Q: What does r2SCAN+U give for Rb₂CoF₆ (space group Fm3̄m, No. 225) (at T = 300 K)?
A: The cubic forces at classical thermal displacements percent of harmonic is 19, the four phonon percent of heat carrying phonons scattering is 30 and the tunnelling percent of conductivity is 10.

Q: What does r2SCAN+rVV10 give for Ge2O3 (space group R-3) (at 300 K)?
A: The cubic forces at classical thermal displacements percent of harmonic is 13, the four phonon percent of heat carrying phonons scattering is 3 and the tunnelling percent of conductivity is 1.

Task: estimate the DFT-r2SCAN result for CaLa₂PtO₆ (space group P2₁/c, No. 14) (at T = 300 K).
Answer: cubic forces at classical thermal displacements percent of harmonic 16, four phonon percent of heat carrying phonons scattering 9 and tunnelling percent of conductivity 10

Q: What does r2SCAN+rVV10 give for BaLaAgS₃ (space group Pnma, No. 62) (at T = 300 K)?
A: The cubic forces at classical thermal displacements percent of harmonic is 21, the four phonon percent of heat carrying phonons scattering is 10 and the tunnelling percent of conductivity is 8.